First-principles data

MgZr₅Ni₆ [No. 71] by DFT (r2SCAN) => ε_2^inter(3 eV) 15, ε_2^inter(5 eV) 12
Sc₃Ir₂Zn₃ [No. 189] by DFT (r2SCAN) => ε_2^inter(3 eV) 13, ε_2^inter(5 eV) 7.3
CoPt₃ [No. 47] by DFT (r2SCAN) => ε_2^inter(3 eV) 12, ε_2^inter(5 eV) 5.3
Ag3ZnAl4 [Immm] by DFT (r2SCAN) => ε_2^inter(0.5 eV) 46, ε_2^inter(0.75 eV) 41, ε_2^inter(1 eV) 40, ε_2^inter(1.25 eV) 46, ε_2^inter(1.5 eV) 41, ε_2^inter(2 eV) 34